Formula, Symmetry, Case, Method, Remark, Result
GaNbO4, P1, "P1-type order, 65% pairs of dissimilar atoms", GGA-PBEsol, doubtful: it relaxed to a cell whose proportions differ from the given one's by over 8%, ΔE vs. C2/m order 61.27 meV per atom
V10NbW, C2/m, "ordered, space group Immm", HSEsol, doubtful: it includes the strain energy of another functional's geometry, ΔE vs. C2/m order -0.837 meV per atom
Ba4Cu2Au, P1, Cm order, r2SCAN+D4, doubtful: it includes the strain energy of another functional's geometry, ΔE vs. C2/m order -15.94 meV per atom
ZrICl, P1, Cm order, LDA, doubtful: it includes the strain energy of another functional's geometry, ΔE vs. C2/m order 19.49 meV per atom
Hf2ZrSnS8, P1, "ordered, space group Cm", SevenNet-l3i5+D3(BJ) (machine-learned potential), -, ΔE vs. C2/m order 0.802 meV per atom
Ba2Cu2Cd2Te5, P1, P1 order with 56% unlike pairs, SevenNet-l3i5 (machine-learned potential), -, ΔE vs. C2/m order 19.25 meV per atom
K3Ag2AuAs2, P1, -, HSE06, -, ΔE vs. C2/m order 1.879 meV per atom
PbSnTe2, P-1, P-1 order, LDA, doubtful: it includes the strain energy of another functional's geometry, ΔE vs. C2/m order 0.965 meV per atom
SnGeSe2, C2/m, -, PET-OMAD-S (machine-learned potential), -, ΔE vs. C2/m order -5.338 meV per atom
Ta2SnS6, P-1, -, HSE06+D3(BJ), doubtful: it includes the strain energy of another functional's geometry, ΔE vs. C2/m order 23.11 meV per atom
TaNb2MoC4, P1, "ordered, space group P1", LDA, doubtful: it includes the strain energy of another functional's geometry, ΔE vs. C2/m order -3.421 meV per atom
WSn2S4Se2, P-1, "ordered, space group P-1", LDA, doubtful: it includes the strain energy of another functional's geometry, ΔE vs. C2/m order -61.28 meV per atom
Pb2STe, C2/m, -, r2SCAN0, doubtful: it includes the strain energy of another functional's geometry, ΔE vs. C2/m order -14.46 meV per atom
HfPtSe4, P1, "Cm-type order, 67% pairs of dissimilar atoms", r2SCAN+D3(BJ), -, ΔE vs. C2/m order 38.86 meV per atom
SnGe3P4, R-3m, -, HSE06+D3(BJ), doubtful: it includes the strain energy of another functional's geometry, ΔE vs. C2/m order 7.409 meV per atom
BaY2Se3, P-3m1, "P3m1-type order, 33% pairs of dissimilar atoms", SevenNet-0 (machine-learned potential), -, ΔE vs. C2/m order 0.001 meV per atom
Ir4CuAuZn6, P2/m, -, HSE06, doubtful: it includes the strain energy of another functional's geometry, ΔE vs. C2/m order -2.715 meV per atom
SrCa2In2As4, P1, "ordered, space group P1", r²SCAN, doubtful: it includes the strain energy of another functional's geometry, ΔE vs. C2/m order -1.078 meV per atom
Sb4As2SeS2, P-1, P-1 order, GGA-PBEsol, -, ΔE vs. C2/m order -2.239 meV per atom
Mg2ZnCdO4, P-1, -, HSE06, doubtful: it includes the strain energy of another functional's geometry, ΔE vs. C2/m order 4.396 meV per atom
ScICl, P-1, -, LDA, doubtful: it includes the strain energy of another functional's geometry, ΔE vs. C2/m order -0.389 meV per atom
PtNb2S6, P-1, "ordered, space group P-1", PET-OMAD-S (machine-learned potential), doubtful: it includes the strain energy of another functional's geometry, ΔE vs. C2/m order -8.336 meV per atom
Rb2BaZn2S4, P-1, "P-1-type order, 50% pairs of dissimilar atoms", BLYP, doubtful: it includes the strain energy of another functional's geometry, ΔE vs. C2/m order 20.39 meV per atom
MnFeCo3Ni3, Cccm, -, GGA-PBEsol, -, ΔE vs. C2/m order 3.469 meV per atom; Voigt-Reuss-Hill Poisson ratio ν_VRH 0.263; polycrystalline longitudinal sound velocity 6.031 km s⁻¹; transverse acoustic velocity v_T in polycrystalline form 3.420 km s⁻¹; θ_D from elastic constants 515.6 K